Sr2AuAl7 intermetallic (space group P4mm), neutral Sr self-interstitial (Sr_i), calculated in a cell of 40 atoms; HSE06 hybrid DFT; density of states within about 0.4 eV of the Fermi level: 0.249 states/eV per atom
Pt2CuAl (space group P4/mmm), In substituting for Cu, 8.33% In; SOGGA; density of states within about 0.4 eV of the Fermi level: 0.212 states/eV per atom